First-principles data

r2SCAN+rVV10 predicts that the reaction Zn-O + H2S → Zn-SH + H-O of one molecule with one Zn-O bond in InGaZnO4 glass (one 1.92 Å bond picked as representative, attacked Zn with 4 O and leaving O with 1 Ga + 1 Zn + 1 In at 110°/113° to the bond) (remark: not checked against measurements; a learned potential made the glass; other bonds change too; the search is unsure in glasses with a metal) has an energy of the unreacted molecule adjacent to the bond vs. the isolated molecule and guest-free glass of 3.70 eV.
r2SCAN on r2SCAN+rVV10 geometries predicts that the reaction Si-H + H2S → Si-SH + H2 of one molecule with one Si-H bond in amorphous SiC:H with a hydrogen content of 42 at.% (simulation cell Si40C44H60) (at a representative 1.48 Å bond, Si site with 1 H, 1 C and 2 Si, departing H bonded to 1 Si) (remark: not checked against measurements; the glass is a bond-switching model) has an energy of the unreacted molecule adjacent to the bond vs. the isolated molecule and guest-free glass of 0.48 eV.
rev-vdW-DF2 on r2SCAN+rVV10 geometries predicts that the reaction Si-O + NH3 → Si-NH2 + H-O of one molecule with one Si-O bond in low-density non-crystalline SiO2 (for cleavage of one 1.63 Å bond chosen for its low transition- and final-state energies, with attack on Si bound to 4 O and the leaving O bridging 2 Si at 160°) (remark: not checked against measurements; the glass is a bond-switching model) has an energy of the unreacted molecule adjacent to the bond vs. the isolated molecule and guest-free glass of -0.82 eV.
rev-vdW-DF2 on r2SCAN+rVV10 geometries gives the reaction Hf-N + H2 → Hf-H + H-N of one molecule with one Hf-N bond in Hf2Si2O5N2 glass (at one Hf–N bond (2.05 Å) chosen for its low-lying transition state, where the attacked Hf has 4 O and 1 N neighbors and the leaving N has 1 Si and 2 Hf, at 99° and 122° to the bond) (remark: not checked against measurements; a learned potential made the glass; the search is unsure in glasses with a metal) an energy of the unreacted molecule adjacent to the bond vs. the isolated molecule and guest-free glass of 0.51 eV.